Simulation summary

LDA on r2SCAN+rVV10 geometries predicts that a freestanding (101)-oriented ZrO2 thin film 8 cation layers thick, cut from the ferroelectric orthorhombic Pca2_1 phase (polarization along c, NH substituted for O on both surfaces, 1 per surface per 37 Å² cell) (remark: not checked against measurements; it may have no barrier to the lower form; sensitive to the arrangement of H; only metastable) has a vacuum level step across the film (positive-polarization side minus negative-polarization side) of -1.52 eV.